First-principles data

At the HSE06 level, ScNi₄Ga (F4̄3m) shows a DOS near E_F (about ±0.4 eV) of 0.502 states/eV per atom.

According to PBEsol, a v_Pd⁰ center (site 4 of 7) in Pd₁₄CuBi (Amm2) (periodic cell with 32 atoms) has a DOS near E_F (about ±0.4 eV) of 1.304 states/eV per atom.

According to r2SCAN, a Nb_V center in Cu3Au-type VIr₃ (1 in every 8 substituted) has an a of 3.822 Å, an avg. dopant–NN distance (12 neighbors) of 2.734 Å and a per-atom volume change ΔV/V_0 of 0.953 %.

At the LDA level, a neutral Te vacancy (3-fold site) in GeBiTe3 (P-1) (30-atom cell) shows a DOS near E_F (about ±0.4 eV) of 0.517 states/eV per atom.

At the HISS level, a Bi_Ge center in IrNiGe₂Si₂ (R3̄m) (1 in every 8 substituted) shows a DOS near E_F (about ±0.4 eV) of 0.179 states/eV per atom.

At the HSE06 level, a P_Cu center in chalcopyrite CuBSe₂ (1 in every 8 substituted) shows a computed E_LUMO − E_HOMO of 1.633 eV.

According to MS0, the (10-10) surface of MgY2S3 (P-3m1) (9.8 Å film) has a WF of 3.68 eV.

At the r2SCAN level, P substituting for N in Lu2C3N6 (R32) (1 in 24) shows a substitutional energy of 2.15 eV.

According to AM05, a v_Ba⁰ center in BaPd₄B (Pnma) (supercell size: 24 atoms, reference: pure elements) (remark: doubtful: it includes the strain energy of another functional's geometry) has a formation energy E_f of 4.15 eV.

At the HSE06 level, Mn substituting for Hf (next to 6 Au and 4 Rh) in Hf2RhAu3 (P4mm) (1 in 8) shows a DOS near E_F (about ±0.4 eV) of 0.337 states/eV per atom, a spin polarization P close to the Fermi level of 5.31 %, a M_tot per cell of 4.858 Bohr magnetons and a highest spin moment of any atom of 4.516 Bohr magnetons.

According to PBEsol, a v_Cu⁰ center in Ba₂Cu₂CoO₂S₂ (I4/mmm) (periodic cell with 36 atoms) has a DOS near E_F (about ±0.4 eV) of 0.529 states/eV per atom, a M_tot per cell of 8.862 Bohr magnetons and a highest spin moment of any atom of 1.850 Bohr magnetons.

At the BEEF-vdW level, the Cu₂O(101) surface (P4₃2₁2) (10.5-Å-thick slab) (remark: doubtful: it includes the strain energy of another functional's geometry) shows a surface energy of 0.26 J m-2.